Calculated properties

Crystal	Case	Functional	Remark	Result
Pd(111) slab with a single Al-for-Pd substitution at 4.5 Å depth	-	BEEF-vdW on rescaled rev-vdW-DF2 geometries	the same calculation in rev-vdW-DF2 missed its lab check on pure metals	substitution energy of Al for Pd relative to bulk Al and bulk Pd -2.73 eV
Cu(110) slab with a single Mg-for-Cu substitution at 3.7 Å depth	-	RPBE on rescaled rev-vdW-DF2 geometries	the same calculation in rev-vdW-DF2 missed its lab check on pure metals	substitution energy of Mg for Cu relative to bulk Mg and bulk Cu -0.09 eV
substitutional Ga at a top-layer Al site of the Al-terminated γ-TiAl(110) surface	indices of the four-atom cell	BEEF-vdW on rescaled rev-vdW-DF2 geometries	the same calculation in rev-vdW-DF2 missed its lab check on pure metals	ΔE for host + GaH3(g) → host with Ga in place of one Al + 3/2 H2(g) + Al(s) -1.65 eV; E_seg (vs. equivalent site 5.5 Å deep, negative when this site is preferred) -0.22 eV
(110) face of rhodium with one tin atom incorporated substitutionally in its first atomic layer	-	BEEF-vdW on rescaled rev-vdW-DF2 geometries	the same calculation in rev-vdW-DF2 missed its lab check on pure metals	energy change on replacing one rhodium atom with tin (source: solid α-tin, sink: solid rhodium) -2.18 eV
one P-for-Si substitution 2.5 Å deep in tetragonal WSi2(112) with Si termination	-	rev-vdW-DF2	this method missed its lab check on pure metals	ΔE for host + PH3(g) → host with P in place of one Si + 3/2 H2(g) + Si(s) -0.32 eV; E_seg (vs. equivalent site 4.4 Å deep, negative when this site is preferred) -0.03 eV
Sb_Al defect 4.2 Å beneath the Al/Ni-terminated (110) surface of NiAl	-	r2SCAN+rVV10 on rescaled rev-vdW-DF2 geometries	the same calculation in rev-vdW-DF2 missed its lab check on pure metals	ΔE for host + SbH3(g) → host with Sb in place of one Al + 3/2 H2(g) + Al(s) 0.82 eV
substitutional Nb on one Si site 6.1 Å below the Si-terminated CoSi2(111) surface	-	rev-vdW-DF2	this method missed its lab check on pure metals; the thin clean slab is slightly more stable with its upper planes slid	substitution energy of Nb for Si relative to bulk Nb and bulk Si 0.44 eV
Br in place of one Si atom 2.1 Å below the Ru/Si-terminated CsCl-type RuSi(110) surface	-	rev-vdW-DF2	this method missed its lab check on pure metals	Br-for-Si substitutional energy with μ(Br) = E(HBr, gas) − ½E(H2, gas) and μ(Si) = E(solid Si) per atom 4.52 eV; E_seg (vs. equivalent site 4.2 Å deep, negative when this site is preferred) -0.20 eV
K on W's site in amorphous WN	mean over sites	PBEsol on r2SCAN geometries	not checked against measurements; a learned potential made the glass	site-substitution energy against elemental bulk K and W 2.58 eV
Ni(111) (FM state) with Cl on one Ni site 4.0 Å deep	-	rev-vdW-DF2	this method missed its lab check on pure metals	formation energy of substitutional Cl on the Ni site, with μ_Cl from gas-phase HCl − ½ H2 and μ_Ni from ferromagnetic bulk Ni 2.90 eV
Si in place of one Ti atom 1.3 Å below the Si-terminated C49-TiSi2(021) surface	axes a < c < b, Si relaxes off the site	rev-vdW-DF2	this method missed its lab check on pure metals; the real surface would probably be partly covered by its own adatoms	substitution energy of Si for Ti relative to bulk Si and bulk Ti 2.90 eV
substitutional In on one Si site 1.9 Å below the Si-terminated NbSi2(10-12) surface	-	RPBE on rescaled rev-vdW-DF2 geometries	the same calculation in rev-vdW-DF2 missed its lab check on pure metals; not fully relaxed	ΔE for host + InH3(g) → host with In in place of one Si + 3/2 H2(g) + Si(s) 0.51 eV; E_seg (vs. equivalent site 4.1 Å deep, negative when this site is preferred) 0.21 eV
Pt_Co defect 0.9 Å beneath the Co/Si-terminated (100) surface of CoSi	-	rev-vdW-DF2	this method missed its lab check on pure metals; the clean slab may be magnetic	Pt_Co defect formation energy (μ_Pt from solid Pt, μ_Co from ferromagnetic bulk Co) -0.12 eV
substitutional Ag at the Ta site 4.0 Å below the Al-terminated Al3Ta(110) surface	-	r2SCAN+rVV10 on rescaled rev-vdW-DF2 geometries	the same calculation in rev-vdW-DF2 missed its lab check on pure metals	substitution energy of Ag for Ta relative to bulk Ag and bulk Ta 2.03 eV
single Ga_Ru defect on a site 0.8 Å under the stepped (10-15) surface of Ru	-	rev-vdW-DF2	this method missed its lab check on pure metals	ΔE for host + GaH3(g) → host with Ga in place of one Ru + 3/2 H2(g) + Ru(s) -2.84 eV; E_seg (vs. equivalent site 3.9 Å deep, negative when this site is preferred) -1.27 eV
Mo in place of one Al atom 2.5 Å below the Al/Sc-terminated Al3Sc(111) surface	-	r2SCAN+rVV10 on rescaled rev-vdW-DF2 geometries	the same calculation in rev-vdW-DF2 missed its lab check on pure metals	substitution energy of Mo for Al relative to bulk Mo and bulk Al 1.02 eV; E_seg (vs. equivalent site 4.9 Å deep, negative when this site is preferred) -0.09 eV
Sb in place of one Al atom 2.3 Å below the Al-terminated θ-CuAl2(001) surface	-	BEEF-vdW on rescaled rev-vdW-DF2 geometries	the same calculation in rev-vdW-DF2 missed its lab check on pure metals	ΔE for host + SbH3(g) → host with Sb in place of one Al + 3/2 H2(g) + Al(s) -0.33 eV; E_seg (vs. equivalent site 4.7 Å deep, negative when this site is preferred) 0.05 eV
single In_Ir defect on a site 0.7 Å under the stepped (211) surface of Ir	In relaxes off the site	rev-vdW-DF2	this method missed its lab check on pure metals	ΔE for host + InH3(g) → host with In in place of one Ir + 3/2 H2(g) + Ir(s) -3.48 eV; E_seg (vs. equivalent site 4.6 Å deep, negative when this site is preferred) -2.21 eV
Ag_Al defect 2.1 Å beneath the Al/Co-terminated (110) surface of CoAl	-	RPBE on rescaled rev-vdW-DF2 geometries	the same calculation in rev-vdW-DF2 missed its lab check on pure metals	substitution energy of Ag for Al relative to bulk Ag and bulk Al 2.96 eV; E_seg (vs. equivalent site 4.1 Å deep, negative when this site is preferred) 0.07 eV
B_Ni defect 3.3 Å beneath the Ni/Si-terminated (010) surface of NiSi	axes b < a < c	BEEF-vdW on rescaled rev-vdW-DF2 geometries	the same calculation in rev-vdW-DF2 missed its lab check on pure metals; metastable, as the impurity lies lower away from the site	reaction energy for substituting B for Ni, consuming BH3(g) and releasing 3/2 H2(g) and ferromagnetic Ni(s) 1.84 eV; E_seg (vs. equivalent site 5.0 Å deep, negative when this site is preferred) -0.11 eV
Al on Nb's site in amorphous NbN	mean over sites	DFT-r2SCAN	not checked against measurements; a learned potential made the glass	site-substitution energy against elemental bulk Al and Nb 1.01 eV
(111) face of platinum with one tantalum atom incorporated substitutionally in its first atomic layer	-	rev-vdW-DF2	this method missed its lab check on pure metals	substitution energy of Ta for Pt relative to bulk Ta and bulk Pt -2.62 eV; E_seg (vs. equivalent site 4.6 Å deep, negative when this site is preferred) 1.01 eV
one molybdenum atom incorporated in MnP-type RhSi at the rhodium lattice site 3.3 Å below the (011) surface terminated by silicon	axes b < a < c	BEEF-vdW on rescaled rev-vdW-DF2 geometries	the same calculation in rev-vdW-DF2 missed its lab check on pure metals	substitution energy of Mo for Rh relative to bulk Mo and bulk Rh 1.85 eV
substitutional I on one Si site 0.4 Å below the Si-terminated TaSi2(10-12) surface	I relaxes off the site	RPBE on rescaled rev-vdW-DF2 geometries	the same calculation in rev-vdW-DF2 missed its lab check on pure metals	I-for-Si substitutional energy with μ(I) = E(HI, gas) − ½E(H2, gas) and μ(Si) = E(solid Si) per atom -0.73 eV; E_seg (vs. equivalent site 4.2 Å deep, negative when this site is preferred) -5.06 eV
In on W's site in amorphous W2N	mean over sites	RPBE on r2SCAN geometries	not checked against measurements; a learned potential made the glass	site-substitution energy against elemental bulk In and W 1.24 eV
S in place of one Ru atom 1.3 Å below the Al-terminated RuAl(100) surface	-	r2SCAN+rVV10 on rescaled rev-vdW-DF2 geometries	the same calculation in rev-vdW-DF2 missed its lab check on pure metals; metastable, as the impurity lies over 1 eV lower away from the site	reaction energy for substituting S for Ru, consuming H2S(g) and releasing H2(g) and Ru(s) 2.15 eV; E_seg (vs. equivalent site 4.3 Å deep, negative when this site is preferred) 0.48 eV
O in place of one Si atom 4.5 Å below the Si-terminated hexagonal MoSi2(10-11) surface	O relaxes off the site	BEEF-vdW on rescaled rev-vdW-DF2 geometries	the same calculation in rev-vdW-DF2 missed its lab check on pure metals	reaction energy for substituting O for Si, consuming H2O(g) and releasing H2(g) and Si(s) 3.22 eV
substitutional Cu on the Ti site in amorphous TiB2	mean over sites	PBEsol on r2SCAN geometries	not checked against measurements; a learned potential made the glass	site-substitution energy against elemental bulk Cu and Ti 2.50 eV
Ta(110) slab with a single Cl-for-Ta substitution at 4.6 Å depth	Cl relaxes off the site	r2SCAN+rVV10 on rescaled rev-vdW-DF2 geometries	the same calculation in rev-vdW-DF2 missed its lab check on pure metals	Cl-for-Ta substitutional energy with μ(Cl) = E(HCl, gas) − ½E(H2, gas) and μ(Ta) = E(solid Ta) per atom 2.40 eV
substitutional Cl at a top-layer Si site of the Si-terminated ZrSi2(021) surface	axes c < a < b, Cl relaxes off the site	RPBE on rescaled rev-vdW-DF2 geometries	the same calculation in rev-vdW-DF2 missed its lab check on pure metals	Cl-for-Si substitutional energy with μ(Cl) = E(HCl, gas) − ½E(H2, gas) and μ(Si) = E(solid Si) per atom -1.41 eV; E_seg (vs. equivalent site 5.6 Å deep, negative when this site is preferred) -3.98 eV
substitutional Ga on one Al site 1.1 Å below the Al-terminated Al3Ti(110) surface	-	RPBE on rescaled rev-vdW-DF2 geometries	the same calculation in rev-vdW-DF2 missed its lab check on pure metals	ΔE for host + GaH3(g) → host with Ga in place of one Al + 3/2 H2(g) + Al(s) -1.21 eV; E_seg (vs. equivalent site 4.0 Å deep, negative when this site is preferred) -0.02 eV
N_Al defect 2.2 Å beneath the Al/Rh-terminated (110) surface of RhAl	N relaxes off the site	r2SCAN+rVV10 on rescaled rev-vdW-DF2 geometries	the same calculation in rev-vdW-DF2 missed its lab check on pure metals	ΔE for host + NH3(g) → host with N in place of one Al + 3/2 H2(g) + Al(s) 5.44 eV; E_seg (vs. equivalent site 4.3 Å deep, negative when this site is preferred) -0.73 eV